First-principles data

| formula | symmetry | theory | remark | surface energy [J/m²] |
|---|---|---|---|---|
| V$_4$Bi$_6$SrO$_{20}$ (010) | P-1 | DFT (r2SCAN) | perhaps lowered by a distortion | 0.58 |
| W$_7$Ti (201) | P4/mmm | DFT (r2SCAN) | - | 3.70 |